DFT results

Task: estimate the r²SCAN+rVV10 result for the reaction NH3(g) → NH2* + H* (dissociative adsorption; NH2 goes to the In atom and H to the P atom) at two bonded surface atoms (bare In and bare P) on clean (110)-oriented InP surface (1.47 nm² cell).
Answer: length of the newly formed N–In bond in the product 2.23 Å and length of the newly formed H–P bond in the product 1.42 Å